{"formula": "TiN(111) capped by a complete O layer occupying the sites the next N layer would take, one O in three bearing H", "case": "band of the symmetric Ti-O stretch of O bonded to three Ti (the lower in wavenumber of 2 such; 7 modes per cell), slab model with a cell area of 0.9 nm²", "xc": "rev-vdW-DF2", "remark": "an idealized termination", "⟨d⟩ of the stretching bonds [Å]": 1.976}
{"formula": "alpha-quartz SiO2(10-10) carrying 7.6 vicinal silanols per square nanometre", "case": "band of the Si-O stretch of OH bonded to Hf and Si (2 modes per cell) at the reacting site after the step O-H* + HfCl4 → O-HfCl3* + HCl, slab model with a cell area of 1.3 nm²", "xc": "rev-vdW-DF2", "remark": "the product may have lower forms", "⟨d⟩ of the stretching bonds [Å]": 1.655}
{"formula": "amorphous HfO2 with 6.7 OH per nm²", "case": "band of the Hf-O stretch of OH bonded to Hf (2 modes per cell), 1.2 nm² cell", "xc": "r2SCAN+rVV10", "remark": "one small patch, and a learned potential made the glass", "⟨d⟩ of the stretching bonds [Å]": 2.013, "longitudinal Cartesian force constant between the bonded atoms [eV/Å²]": 14.3, "relative weight of the specified vibration in the band [%]": 68}
{"formula": "α-Al2O3(0001) surface without adsorbates", "case": "band of the Mo-O stretch of O bonded to two Al and Mo (mixed with the Al-O stretch of O bonded to two Al and Mo; one mode per cell) at the reacting site after the step MoCl5 → MoCl4* + Cl*, slab model with a cell area of 1.4 nm²", "xc": "r2SCAN+rVV10", "remark": "the product may have lower forms", "⟨d⟩ of the stretching bonds [Å]": 1.874, "longitudinal Cartesian force constant between the bonded atoms [eV/Å²]": 18.1, "relative weight of the specified vibration in the band [%]": 55}
{"formula": "fully H-covered Ge(111) surface (one terminal H per first-layer Ge)", "case": "band of the antisymmetric N-C stretch of CH3 bonded to N (3 modes per cell) at the reacting site after the step Ge-H* + Hf(NMe2)4 → Ge-Hf(NMe2)3* + HNMe2, slab model with a cell area of 1.2 nm²", "xc": "rev-vdW-DF2", "remark": "the product may have lower forms", "⟨d⟩ of the stretching bonds [Å]": 1.454}
{"formula": "amorphous InGaZnO4 with 6.9 OH/nm²", "case": "band of the C-N stretch of NH bonded to C and Si (mixed with the rock of CH3 bonded to C; Si-N stretch of NH bonded to C and Si; one mode per cell) at the reacting site before the step O-H* + O-SiH2(NHtBu)* → (O)2SiH2* + tBuNH2 (earlier: SiH2(NHtBu)2 binds at O-H and loses NHtBu as tBuNH2), slab model with a cell area of 1.2 nm²", "xc": "r2SCAN+rVV10", "remark": "one small patch, and a learned potential made the glass", "⟨d⟩ of the stretching bonds [Å]": 1.481, "longitudinal Cartesian force constant between the bonded atoms [eV/Å²]": 15.1, "relative weight of the specified vibration in the band [%]": 39}
{"formula": "β-Si3N4(0001) covered with NH2 (6.0 nm⁻²) and NH (6.0 nm⁻²)", "case": "band of the N-H stretch of NH bonded to two Si (one mode per cell) at the reacting site after the step N-H* + HfCl4 → N-HfCl3* + HCl, slab model with a cell area of 1.5 nm²", "xc": "GGA-PBEsol", "remark": "the product may have lower forms", "⟨d⟩ of the stretching bonds [Å]": 1.025}
{"formula": "adsorbate-free Mo(110)", "case": "band of the symmetric Mo-C stretch of CH2 bonded to C and two Mo (mixed with the skeletal bend at CH2 bonded to C and three Mo; one mode per cell) at the reacting site after the step Et* → CH2=CH2* + H* (earlier: Et is adsorbed alone), slab model with a cell area of 1.1 nm²", "xc": "rev-vdW-DF2", "remark": "the product may have lower forms", "⟨d⟩ of the stretching bonds [Å]": 2.213}